formula, symmetry, system, method, remark, result
HfO2, Pca21, "Ti on Hf's site next to a vacancy of O, charge -2, spin 1, on the O site with 4 Hf at a mean 2.18 Å, about C1 symmetry, nucleus: Ti with 6 O at 2.19 to 2.36 Å, part of the defect and with the most spin", r²SCAN on HSE06 geometries, the electron may be partly the host's own, atomic spin population (Voronoi partitioning) 1.554 electrons
initially clean Al(110) surface with F at a coverage of 26.7 × 10¹⁴ cm⁻², -, "recoil ejection of F from the surface, 0.90 nm² slab at 0 K, outermost F launched along the outward normal, 2 bonds to substrate Al", r²SCAN molecular dynamics, "this method missed its lab check on differences between elements' cohesive energies; the fragment may still share charge with the slab where its flight was stopped; from the kinematics of one elastic head-on hit from behind, so not a sputtering threshold", kinematic minimum of the He ion energy for producing the threshold recoil 15.7 eV; kinematic minimum of the Ne ion energy for producing the threshold recoil 9.03 eV; kinematic minimum of the Ar ion energy for producing the threshold recoil 10.3 eV; kinematic minimum of the Kr ion energy for producing the threshold recoil 15.0 eV; kinematic minimum of the Xe ion energy for producing the threshold recoil 20.4 eV; minimum incident electron energy to transfer the threshold recoil energy 72.9 keV
Hf1 O4 Zr1, "Pc, monoclinic", "germanium-on-hafnium substitution, N↑ − N↓ equivalent to 0 μB at q = 0 and 1 μB at q = -1", HISS + one-dimensional multiphonon theory with HSE06 coupling, "one charge is never the lowest (negative U); one vibration describes it poorly; from an extrapolated curve; such values missed their lab check badly, and real capture can be far faster", "electron trapping cross-section at 300 K, direct multiphonon mechanism, trap charge 0 before capture 3.6e-16 cm²"
Co, "Fm-3m, cubic", "freestanding 1.1 nm (110) film, thickness of 9 atomic planes", RPBE on rescaled PBEsol geometries, a lower magnetic state may have been missed, "electronic density of states at the Fermi energy, N(E_F) 1.21 states/(eV atom)"
amorphous oxide with a metal composition of In:Ga:Zn = 2:3:1, -, "In atom (bonded to 5 O; 3.87 Å from the defect) at an O vacancy (charge +2; the missing O was bonded to 2 Ga and 1 Zn; nearest metals Ga at 1.7 Å, Ga at 2.3 Å, Zn at 2.5 Å, Ga at 3.4 Å and Zn at 3.7 Å)", LAK on r²SCAN geometries, "such values missed their lab check, which had only other elements; a learned potential made the glass; includes a lasting rearrangement of the glass; the sign means little, as η is near 1", ¹¹⁵In NMR quadrupolar coupling parameter C_Q 117 MHz
Si self-diffusion along the Σ3 (111)[1-10] symmetric tilt grain boundary in diamond-cubic Si, -, charge 0, HSE06, "not checked against measurements; a filled level lies in the conduction band, so the defect's own charge may not be the cell's", Si self-interstitial E_m ∥ [1-10] 0.53 eV; Si self-interstitial E_m ∥ [11-2] 0.53 eV
"TaN(100) (cubic, clean, distorted)", -, "O atom (bonded to C and Si, and to Ta of the surface; O-C 1.44 Å, O-Si 1.70 Å, O-surface Ta 2.23 Å) of intact adsorbed Si(OEt)4, adsorbed at an areal density of 0.65/nm²", PBEsol ΔSCF on r²SCAN+rVV10 geometries, "not checked against measurements; the thin slab distorts; the surface is metastable, as it has a lower form; the slab is probably too thin, so it may be 0.4 eV off; the hole is probably overscreened in this small cell", "core-level O 1s binding-energy shift (relative to O bonded to C and Si in gaseous Si(OEt)4, after adding the adsorbate-free surface's work function) -0.27 eV"
bixbyite In2O3, "Ia-3, cubic", "osmium-on-indium substitution, charge +3, spin 1, on the In site with 6 O at a mean 2.19 Å, about C2 symmetry, nucleus: Os with 6 O at 1.85 to 2.08 Å, part of the defect and with the most spin", HSE06, "transition-metal guests' couplings missed their lab check; much of the isotropic part may be the PAW potential's error; the PAW potential made test molecules' isotropic parts too large; the orbital term is left out, and may be large; the isotropic part lacks core polarization; in a test radical the isotropic part was over 25% off the all-electron value", principal ¹⁸⁹Os hyperfine coupling constant (smallest in magnitude) -240 MHz; principal ¹⁸⁹Os hyperfine coupling constant (second largest in magnitude) -302 MHz; ¹⁸⁹Os HFC tensor eigenvalue with the largest absolute value -339 MHz
adjacent Zr-on-Mo and O-on-S substitution pair in suspended monolayer 2H-MoS2, -, -, r²SCAN+rVV10, "a lower bound, as the guest's own compounds aren't counted; not checked against measurements", "energy of formation of the charge-neutral defect in molybdenum-rich conditions, using hcp Zr as the Zr source and O2 gas as the O source -3.73 eV; energy of formation of the charge-neutral defect in sulfur-rich conditions, using hcp Zr as the Zr source and O2 gas as the O source -5.12 eV"
V2N, P-31m, "Mg migration by the vacancy mechanism, on V's site, paired with a vacancy of V", PBEsol on r²SCAN geometries, not checked against measurements; activation energies built on it missed their lab check, "barrier to migration parallel to the (001) plane 2.86 eV; upper bound on the migration barrier for three-dimensional diffusion 2.86 eV; E_saddle,max (solute hops) − E_min (solute–vacancy pair) 1.46 eV"
3-layer stack of α-In2Se3-type In2S3 (fourfold side down) in AbBcA BaAcB AbBcA stacking, -, "stacking notation starts at the bottom, capitals mark anions", optB86b-vdW, "not checked against measurements; rough, as the gap is nearly or fully closed", atom-averaged electrostatic potential of layer 2 minus that of layer 1 (counting from the bottom) -758.4 mV; atom-averaged electrostatic potential of layer 3 minus that of layer 2 (counting from the bottom) -731.3 mV
amorphous gallium zinc oxide with an atomic Ga:Zn ratio of 1:1, -, "O atom (bonded to 1 Ga and 3 Zn; 3.46 Å from the defect) at an O vacancy with one H 2.2 Å away (charge -1; as H on metal; the missing O was bonded to 1 Ga and 3 Zn; the metals nearest to the vacant site are Zn at 1.5 Å, Zn at 1.9 Å, Zn at 2.1 Å, Ga at 2.3 Å and Ga at 3.4 Å)", LAK on r²SCAN geometries, "such values missed their lab check; a learned potential made the glass; the structure isn't a minimum in HSE06; metals trap two of the electrons; the sign means little, as η is near 1", NQCC C_Q for ¹⁷O -3.56 MHz
"Ni_Al in NiAl(100) (Al termination, depth 2.9 Å)", -, -, rev-vdW-DF2, this method missed its lab check on pure metals, segregation energy E_seg with respect to the same type of site at a depth of 5.7 Å (negative if this site is favoured) -0.29 eV
wurtzite GaN, -, "manganese–oxygen complex (Mn_Ga–O_N), lowest formation energy configuration for each q", DD-r²SCAN, not checked against measurements, "lowest principal value of the elastic dipole tensor for q = +1, E_F = E_VBM (positive = expansive) -4.5 eV; middle eigenvalue of the elastic dipole tensor, charge state +1, E_F at the valence band maximum (positive for lattice expansion) 5.5 eV; most positive principal value of the elastic dipole tensor for charge state +1, Fermi level pinned at the VBM (positive for an expansive defect) 6.8 eV"
β-Ga2O3, C2/m, "Be on Ga's site next to a vacancy of O, on the Ga site with 6 O neighbours at a mean 2.00 Å and the O site with 3 Ga neighbours at a mean 1.87 Å, net spin 1 μB at charge 0 and 0 μB at charge -1, in a metastable form at charge 0", r²SCAN + one-dimensional multiphonon theory with HSE06 coupling, "one charge is never the lowest (negative U); the host also self-traps holes; from an extrapolated curve; other routes probably dominate; near or past the s-wave limit, so it only shows fast capture; such values missed their lab check badly, and real capture can be far faster", hole capture cross section by direct multiphonon emission at 300 K for the defect in charge state -1 2.3e-14 cm²
self-trapped holes (a peroxide at charge +2) in amorphous InGaZnO4 (cooled at 3 K/ps), -, "on atoms within a few Å of an O site at the top of the valence band, originally bonded to Ga at 1.86 Å, Zn at 2.01 Å, Ga at 2.08 Å, Zn at 2.16 Å", HSE06 (relaxed in HSE06), "a learned potential made the glass; not checked against measurements, and a related check on crystals missed; one site in one model; includes a lasting rearrangement of the glass", effective correlation energy U_eff -0.69 eV